Simulation summary

| compound | symmetry | system | theory | result |
|---|---|---|---|---|
| Co5 Cu1 | P-3m1, No. 164 | (0001)-plane biaxial strain: -1.6% | MACE-MPA-0 (machine-learned potential) | energy difference ΔE with respect to the unstrained lattice 8.008 meV per atom; average in-plane stress (tensile positive) -7.590 GPa |
| MoCo2Al | Fm-3m | +1.5% uniaxial strain along [001] | EAM (force field) | energy difference ΔE with respect to the unstrained lattice 0.264 meV per atom; uniaxial stress (tension positive) 0.385 GPa |
| alpha-Si3N4 | - | -3% (0001) biaxial strain, out-of-plane dimension fixed | GFN1-xTB (tight binding) | energy difference ΔE with respect to the unstrained lattice 29.14 meV per atom; average in-plane stress (tensile positive) -14.30 GPa |
| Ge1 Se1 | - | atomically thin sheet, +2% equibiaxial in-plane strain | PET-OMAD-S (machine-learned potential) | energy difference ΔE with respect to the unstrained lattice 6.033 meV per atom; avg. in-plane σ_2D (tension > 0) 1.123 N/m |
| Ag2 Cu3 Se4 | P-43m, No. 215 | (001)-plane biaxial strain: +0.8% | LDA | energy difference ΔE with respect to the unstrained lattice 0.349 meV per atom; average in-plane stress (tensile positive) 0.277 GPa |
| AgCu7O4 | R-3m | -4.5% uniaxial strain along [1-100] | PET-OMat-S+D3(BJ) (machine-learned potential) | energy difference ΔE with respect to the unstrained lattice 0.424 meV per atom; uniaxial stress (tension positive) -0.506 GPa |
| K5AgSe3 | P-62m | -0.75% biaxial strain in the (0001) plane | PBE+D3(BJ) | energy difference ΔE with respect to the unstrained lattice 0.723 meV per atom; average in-plane stress (tensile positive) -0.454 GPa |
| S2 W1 | P6_3/mmc, No. 194 | (0001)-plane biaxial strain: +1.2% | GFN1-xTB (tight binding) | energy difference ΔE with respect to the unstrained lattice 3.558 meV per atom; average in-plane stress (tensile positive) 2.729 GPa |
| Al6 Nb1 Ti1 | C2/m, No. 12 | (100)-plane biaxial strain: -1% | MACE-MPA-0 (machine-learned potential) | energy difference ΔE with respect to the unstrained lattice 3.413 meV per atom; average in-plane stress (tensile positive) -3.637 GPa |
| Zr3GeO8 | Pmmm | +3% uniaxial strain along [010] | rigid-ion Morse (force field) | energy difference ΔE with respect to the unstrained lattice 13.17 meV per atom; uniaxial stress (tension positive) 11.42 GPa |
| Ge1 O4 Si1 | C222_1, No. 20 | (010)-plane biaxial strain: +0.5% | LDA | energy difference ΔE with respect to the unstrained lattice 0.101 meV per atom; average in-plane stress (tensile positive) 0.244 GPa |
| Hf1 O8 Ti2 Zr1 | Pm, No. 6 | +2% [001] uniaxial strain | MACE-MPA-0+D3(BJ) (machine-learned potential) | energy difference ΔE with respect to the unstrained lattice 1.024 meV per atom; uniaxial stress (tension positive) 0.880 GPa |